First-principles data

Task: estimate the DFT-HSE06 result for AlTi<sub>2</sub>O<sub>5</sub> [Cmcm].
Answer: calculated E<sub>g</sub> 1.6 eV